Q: What does ωB97M-V/SMD//B3LYP-D4 with no outer waters give for [TeF5(OH)]²⁻(aq) (distorted octahedral, singlet)?
A: The lowest Wiberg index of any tellurium–fluorine bond is 0.23, the max Wiberg BO for Te–F bonds is 0.48 and the WBI of the Te–O(hydroxide) bond is 0.67.